DFT results

gaseous RuCp(allyl), name: (allyl)(cyclopentadienyl)ruthenium by ωB97M-V//ωB97X-D3(BJ) -> Ru 4d AO contribution to the ionized MO (vertical ionization) 72 %, C 2p AO contribution to the ionized MO (vertical ionization) 26 %, root-mean-square orbital radius r$_{rms}$ of the electron removed by vertical ionization 1.5 Å
O* on Ru(0001) with 9.8 pre-adsorbed CO* per nm², surface cell area 1.02 nm² by rev-vdW-DF2 -> d(O_ads–Ru_surf), shortest 1.98 Å
an As dangling bond (backed by one As, one Ga and one In) with added H near the interface of Al2O3 on As-terminated In0.5Ga0.5As(001), 1.3 Å into the In0.5Ga0.5As from interface 2, the lower As-terminated (001) face of In0.5Ga0.5As against Al2O3 by HSE06 (remark: one site in one model; a lower structure may be missing; not checked against measurements) -> E$_{bind}$ of H (isolated-atom reference, positive = stable against loss of the atom), same charge 0 with and without the atom 2.97 eV, energy released on binding a free H atom when E$_{F}$ lies at the top of the In$_{0.5}$Ga$_{0.5}$As valence band 2.80 eV, hydrogen binding energy referenced to the isolated atom (Fermi energy at the center of the In$_{0.5}$Ga$_{0.5}$As bandgap, positive if favorable) 2.54 eV, BE w.r.t. free H atom (positive = bound, E$_{F}$ at In$_{0.5}$Ga$_{0.5}$As CB edge) 2.28 eV
SiH$_{2}$F$_{2}$(a) → SiH$_{2}$F(a) + F(a) on the Mo(110) facet by RPBE//rev-vdW-DF2 (remark: not checked against measurements) -> surface reaction energy ΔE, each adsorbate in its own cell 0.09 eV
gallium zinc oxide (amorphous, 1 Ga per 5 Zn), Zn atom (neighbours O at 1.87, 1.95, 1.96 and 2.01 Å; nearest metal Zn at 2.88 Å; 2.41 Å from the defect) at an O vacancy (charge +1; the missing O was bonded to 4 Zn; nearest metals Zn at 1.8 Å, Zn at 1.9 Å, Zn at 2.4 Å, Zn at 3.0 Å and Zn at 3.1 Å) by HSE06 on r2SCAN geometries (remark: a learned potential made the glass; this form is never the stable one in HSE06) -> integrated s spin density within the atom's PAW sphere -0.001 electrons, on-site p spin magnetisation within the PAW radius -0.001 electrons, on-site d spin population (PAW sphere) 0.004 electrons
isolated neutral Ar–Zr diatomic system, energetically lowest electronic state obtained by scalar-relativistic r2SCAN -> energy of the HOMO with the atoms 1.2 Å apart -3.83 eV, energy of the HOMO with the atoms 1.3 Å apart -3.37 eV, energy of the HOMO with the atoms 1.4 Å apart -3.05 eV, energy of the HOMO with the atoms 1.5 Å apart -2.91 eV, energy of the HOMO with the atoms 1.6 Å apart -3.02 eV, energy of the HOMO with the atoms 1.8 Å apart -3.13 eV
R-stacked bilayer WS$_{2}$ sliding from the AbA BcB to the AbA CaC configuration, under -1% biaxial strain, stacking listed bottom to top, anions in uppercase by r2SCAN+rVV10 (remark: not checked against measurements) -> lattice constant (fixed at the monolayer value under this strain) 3.142 Å, change in the electrostatic potential step (top vacuum minus bottom vacuum) 100.1 mV, out-of-plane 2D switchable polarisation (magnitude of ΔP$_{z}$/2) 0.443 pC/m, interlayer adhesion energy 21.84 meV/Å^2, barrier to relative in-plane translation of the layers 13.24 meV per unit cell, sliding energy barrier per unit area 1.548 meV/Å^2
t-phase Hf$_{0.5}$Zr$_{0.5}$O$_{2}$ (P42/nmc) with 3.12% Ca (cation-site basis) and 1.56% compensating O vacancies (O-site basis), lattice-matched to the polar phase's (111) plane under -3% biaxial strain, own minimum-energy orientation, cation disorder from a single Zr$_{16}$Hf$_{15}$CaO$_{63}$ SQS by HSE06 on r2SCAN+rVV10 geometries (remark: the same calculation in r2SCAN+rVV10 missed its lab check; the tetragonal cell is distorted, and is tetragonal only on average) -> ΔE vs. polar Pca21 film -40.7 meV per formula unit
zinc-blende GeSi (F-43m), Sr on Ge's site by r2SCAN with HSE06 band edges (remark: not converged with the cell's size) -> (0/−1) thermodynamic transition level above the valence band edge 0.46 eV, (0/−1) thermodynamic transition level below the conduction band edge 0.63 eV
initially clean bixbyite Y$_{2}$O$_{3}$(111) after adsorption of 3.1 HF/nm², reaction HF(g) → HF(surface, split or whole), 1.94 nm² surface cell by rev-vdW-DF2//r2SCAN+rVV10 (remark: not checked against measurements) -> average reaction energy from zero to this coverage -2.41 eV, average reaction energy from 1.5 per nm² to this coverage -2.09 eV
indium gallium oxide (amorphous, 1 In per 1 Ga), Ga atom (bonded to 5 O; 3.83 Å from the defect) at an O vacancy holding two H (charge +2; as one H on metal and a hydroxyl; the missing O was bonded to 1 In and 2 Ga; nearest metals Ga at 1.6 Å, In at 2.1 Å, Ga at 2.7 Å, Ga at 3.0 Å and In at 3.2 Å) by r2SCAN (remark: not checked against measurements; a learned potential made the glass; without the cell's charged background, about 0.2 eV higher per unit of positive charge; with the core hole its sign may differ) -> initial-state Ga 1s core-level binding energy shift relative to the Ga average in the defect-free film -0.15 eV, Ga 1s binding energy shift in the initial-state approximation, relative to the same atom without the defect -0.06 eV
NaCl-type ZnO with Mg substituting 41.7% of the cations, cell and ions relaxed to zero stress, single Zn$_{28}$Mg$_{20}$O$_{48}$ SQS cell by r2SCAN+rVV10 -> average effective coordination number of Zn 6.0, mean bond distance of Zn to its bonded neighbours 2.124 Å, average effective coordination number of Mg 6.0, mean bond distance of Mg to its bonded neighbours 2.103 Å, average effective coordination number of O 6.0, mean bond distance of O to its bonded neighbours 2.115 Å
indium zinc oxide (amorphous, 1 In per 3 Zn), In atom (bonded to 6 O; 3.59 Å from the defect) at interstitial H (charge -1; as H on metal; nearest metals Zn at 1.6 Å, Zn at 1.8 Å, In at 2.2 Å, Zn at 2.6 Å and Zn at 3.4 Å) by r2SCAN (remark: not checked against measurements; a learned potential made the glass; usually not the lowest form at this charge; includes a lasting rearrangement of the glass; without the cell's charged background, about 0.2 eV higher per unit of positive charge; with the core hole its sign may differ) -> initial-state In 1s core-level binding energy shift relative to the In average in the defect-free film 0.46 eV, In 1s binding energy shift in the initial-state approximation, relative to the same atom without the defect 0.12 eV
Ru(tmm)(CO)3 adsorbed on Al-terminated RuAl(100) precovered with 14.9 Al per nm², 1.61 nm² cell, tmm: trimethylenemethane by rev-vdW-DF2 (remark: the surface itself rearranges; an adsorbed state may be short-lived; the layer is metastable) -> ΔΦ$_{ads}$ -0.03 eV, wavenumber of the stiffest harmonic adsorbate mode 3104 1/cm
amorphous HfO$_{2}$ with 6.7 OH per 100 Å² of surface, methoxo(methyl)bis(methylcyclopentadienyl)hafnium adsorbed on a full inhibitor layer of trimethoxy(propyl)silane (bound by Si(nPr)(OMe)3 + H* → SiC5H13O2* + CH4O; 2.5 per nm²), less one molecule per cell,, 1.19 nm² supercell by rev-vdW-DF2//r2SCAN+rVV10 (remark: not checked against measurements; one patch of a glass that a learned potential made) -> energy of molecular adsorption, with negative values meaning bound -0.97 eV
clean tungsten (110) surface, reaction Si(OH)(OtBu)3 → Si(OH)(OtBu)2* + OtBu* (Si(OH)(OtBu)3 = tris(tert-butoxy)(hydroxy)silane), 1.13 nm² supercell by optB88-vdW//r2SCAN+rVV10 (remark: r2SCAN+rVV10 missed its lab check on barriers; crowded by its periodic images) -> TS energy relative to separated reactants -1.55 eV
low-density a-InGaZnO$_{4}$ model with ρ = 4.75 g·cm⁻³, O atom (bonded to 3 In; 3.47 Å from the defect) at an O vacancy (charge +2; the missing O was bonded to 2 In and 1 Ga; nearest metals Ga at 1.7 Å, In at 2.5 Å, In at 2.7 Å, Zn at 3.1 Å and In at 3.4 Å) by LAK on r2SCAN geometries (remark: such values missed their lab check; a learned potential made the glass) -> ¹⁷O NMR quadrupolar coupling parameter C_Q 3.64 MHz
CH$_{2}$CH$_{2}$CCCHCHC + O → CHCH$_{2}$CCCHCHC + OH reaction with all species adsorbed on Ir(211) by RPBE//rev-vdW-DF2 -> transition-state energy relative to the separately adsorbed reactants 1.53 eV
Hf$_{0.5}$Zr$_{0.5}$O$_{2}$ in the tetragonal P42/nmc phase with 6.25% calcium and 6.25% tungsten substitution on the cation sublattice, cell and ions relaxed to zero stress, single Hf$_{14}$Zr$_{14}$Ca$_{2}$W$_{2}$O$_{64}$ SQS cell by r2SCAN+rVV10 (remark: the tetragonal cell is distorted, and is tetragonal only on average) -> average effective coordination number of Ca 7.5, mean bond distance of Ca to its bonded neighbours 2.354 Å, average effective coordination number of Hf 6.4, mean bond distance of Hf to its bonded neighbours 2.128 Å, average effective coordination number of Zr 6.5, mean bond distance of Zr to its bonded neighbours 2.145 Å
wurtzite AlN (P6$_{3}$mc), N$_{\mathrm{i}}$, charge +1, spin 1, about Cs symmetry, nucleus: Al with 4 N at 1.87 to 1.90 Å, 4.46 Å from the atom with the most spin, mean of 2 alike by r2SCAN on HSE06 geometries (remark: the isotropic part lacks core polarization) -> isotropic ²⁷Al HFCC 3.54 MHz, ²⁷Al dipolar hyperfine coupling b (A$_{∥}$ = a$_{iso}$ + 2b) 0.56 MHz
HfO$_{2}$ (amorphous) contacted on both sides by Ti$_{3}$AlC(001), Al atom (bonded to 1 O at 1.85 Å and 7 Ti at 2.85 to 3.22 Å; in the electrode's outer plane) in a stack by r2SCAN ΔSCF (remark: atoms' shifts narrowly missed their lab check; one small model of the interface; the stack's own moments are left out; the frozen core made Al's shifts 12% off in test molecules) -> Al 2p binding energy shift relative to the average peak position in the electrode interior 0.73 eV
SiClN(C(CH$_{3}$)(NCH(CH$_{3}$)$_{2}$))(CH(CH$_{3}$)$_{2}$) adsorbed on the Si termination of NiSi$_{2}$(111) by rev-vdW-DF2 -> d(N_ads–Si_surf), shortest 1.94 Å, d(Si_ads–Ni_surf), shortest 2.24 Å, shortest bond from adsorbate Si to surface Si 2.28 Å, longest C-C bond length in the adsorbate 1.53 Å, d$_{max}$(C-N) within the adsorbate 1.50 Å, d(N–Si) in the adsorbate 1.82 Å
CH$_{2}$CCHCCH$_{2}$ on the mixed aluminum/scandium-terminated Al$_{3}$Sc (111) surface by rev-vdW-DF2 -> d(C_ads–Al_surf), shortest 2.02 Å, d(C_ads–Sc_surf), shortest 2.29 Å, longest C-C bond length in the adsorbate 1.47 Å
amorphous indium gallium zinc oxide with an atomic ratio of In:Ga:Zn = 1:1:2, In atom (bonded to 6 O at 2.06 to 2.47 Å), quenched structure 3, no defects by HSE06 on r2SCAN geometries (remark: such values missed their lab check, which had only other elements; a learned potential made the glass; the sign means little, as η is near 1) -> QCC C_Q for In-115 227 MHz